We ran DFT (PBEsol) on InRaO6I (space group P312, no. 149) and found that its formation energy from the elements is -1.45 eV per atom.
We ran N12 on Na2CaSiSe4 (space group I-42m) and found that its formation energy from the elements is -1.02 eV per atom.
We ran DFT-LDA on GaInCu2Se4 (space group I-42m, no. 121) and found that its formation energy from the elements is -0.43 eV per atom.
When Al4TaZr (space group F-43m, no. 216) is calculated with BEEF-vdW, the formation energy from the elements is -0.37 eV per atom.